compound, symmetry, theory, result
As1 La1 Li2, "Cmcm, orthorhombic", r2SCAN, net magnetic moment 0.1 μB per atom
PSF3, P21/c, r2SCAN+D4, formation energy -2.1 eV per atom
B3 Dy1 O6, "P1, triclinic", "a learned potential, quasi-harmonic to first order, on a structure that the potential relaxed and DFT didn't", mean linear thermal expansion at 300 K by a learned potential 3.5 10⁻⁶/K; mean linear thermal expansion from 300 to 1000 K by a learned potential 5.1 10⁻⁶/K; mean Grüneisen parameter at 300 K by a learned potential 0.27; thermal pressure coefficient at 300 K by a learned potential 0.55 MPa/K
ZrVAs, Pnma, PBE, volume 17 Å³ per atom
CsFe2F7, Pmc21, r2SCAN+U, density 4.04 g/cm³; energy above competing phases 3 meV/atom
Mg4Ni2PtO8, I4/mmm, r2SCAN, largest atomic moment 1.58 μB; magnetisation 0.00 T; lead of parallel spins over the best other order -177 meV per magnetic atom
C4 I8 O4 Os3, "C2/m, monoclinic", r2SCAN+D3, formation energy -0.4 eV per atom
Na4 S4 Ti1, "P-42₁c, tetragonal", r2SCAN+rVV10, formation energy -1.4 eV per atom